Simulation summary

r²SCAN gives As substituting for Si in plane 3 (site 4, 4 Si neighbors) at the a-Ti0.50Si0.50/Si interface, sample 26 a volume added by the dopant of 4.67 Å³, an energy left once the dopant is taken out of 0.0010 eV and a volume change left once the dopant is taken out, in size of 0.37 Å³.